First-principles data

| Formula | System | Method | Remark | Result |
|---|---|---|---|---|
| substrate-free ZrO2 film with a thickness of 4 cation layers, cut parallel to the (111) plane of the polar Pca21 crystal | polar axis along c, 1×2 supercell, 1 O²⁻ transferred from the negative to the positive surface per 92 Å² | r2SCAN+rVV10 | the same calculation in HSE06 missed its lab check; the k-mesh can miss a band edge | ionization energy from the bulk VBM at the positive polar surface 7.37 eV; ionisation potential from the bulk valence band maximum at the negatively polarised face 7.14 eV |
| slab model of the monoclinic Hf0.5Zr0.5O2 (111) surface (P21/c, free-standing, 5 cation layers) | cations ordered in alternating Hf and Zr planes, 3 NH3 per surface, in-plane cell area 49 Å² | one-shot HSE06 on r2SCAN+rVV10 orbitals and geometries | not checked against measurements; sensitive to the arrangement of H; the k-mesh can miss a band edge | IP (surface with the higher vacuum level) 5.40 eV; IP (surface with the lower vacuum level) 4.81 eV; EA (higher-vacuum-level surface) 1.26 eV; EA (lower-vacuum-level face) 0.67 eV; calculated energy band gap (counting any surface states) 4.14 eV |
| Pbcn HfO2 (010) slab in vacuum (5 cation layers) | hkl relative to a 4.9 Å × 5.7 Å × 5.2 Å cell, unpassivated | r2SCAN+rVV10 | the same calculation in HSE06 missed its lab check; the k-mesh can miss a band edge | ionization energy from the bulk VBM averaged over both surfaces 7.83 eV |
| substrate-free ultrathin film of anatase-type TiO2 (parent space group I41/amd, (112) orientation, 6 cation layers) | biaxial strain ε = +2%, bare surfaces | r2SCAN+rVV10 | the same calculation in HSE06 missed its lab check; the k-mesh can miss a band edge | ionization energy from the bulk VBM averaged over both surfaces 8.15 eV |